Formula  Space group  System  Theory  Result
MgCdAl₄O₈  F4̄3m  -  MACE-MPA-0+D3(BJ) (machine-learned potential)  E_form -2.91 eV atom⁻¹
PbSn3O4  Amm2  sheet, 2 layers  DFT-LDA  calculated band-gap energy 0.92 eV